{"compound": "C10H8CdN2O2S2", "space_group": "#14", "method": "HSE06 hybrid DFT", "computed minimum vertical gap between the valence and conduction bands [eV]": 3.54, "computed band gap in the presence of spin-orbit coupling [eV]": 3.54}
{"compound": "BaTiO3", "space_group": "P63/mmc", "method": "HSE06 hybrid DFT", "computed minimum vertical gap between the valence and conduction bands [eV]": 3.32, "computed band gap in the presence of spin-orbit coupling [eV]": 3.31, "measured": "BaTiO3 (P4mm): smallest direct gap = 3.05 eV (298 K, optical absorption); BaTiO3 (perovskite, P4mm): band gap = 3.3 eV (approximate)"}
{"compound": "Tl2O2BrCl", "space_group": "#25", "method": "HSE06 hybrid DFT", "computed minimum vertical gap between the valence and conduction bands [eV]": 1.78, "computed band gap in the presence of spin-orbit coupling [eV]": 1.67, "computed SOC-corrected minimum direct gap [eV]": 1.73}
{"compound": "SnRb2I3Br", "space_group": "#71", "method": "HSE06 hybrid DFT", "computed minimum vertical gap between the valence and conduction bands [eV]": 1.21, "computed band gap in the presence of spin-orbit coupling [eV]": 1.05, "computed SOC-corrected minimum direct gap [eV]": 1.05}
{"compound": "MnCsO4", "space_group": "#62", "method": "r2SCAN meta-GGA", "computed minimum vertical gap between the valence and conduction bands [eV]": 2.46}
{"compound": "SnHgCu2Se2S2", "space_group": "#42", "method": "HSE06 hybrid DFT", "computed minimum vertical gap between the valence and conduction bands [eV]": 0.54, "computed band gap in the presence of spin-orbit coupling [eV]": 0.50, "computed SOC-corrected minimum direct gap [eV]": 0.50}
{"compound": "CaScPuO6", "space_group": "P-31c", "method": "r2SCAN+U", "computed minimum vertical gap between the valence and conduction bands [eV]": 2.09, "computed band gap in the presence of spin-orbit coupling [eV]": 1.76}
{"compound": "Mg2TeS", "space_group": "I-42d", "method": "GW (G0W0@r2SCAN)", "computed minimum vertical gap between the valence and conduction bands [eV]": 4.28, "quasiparticle weight at the valence band maximum": 0.79, "quasiparticle residue at the bottom of the conduction band": 0.82, "computed band gap in the presence of spin-orbit coupling [eV]": 4.17, "computed SOC-corrected minimum direct gap [eV]": 4.17}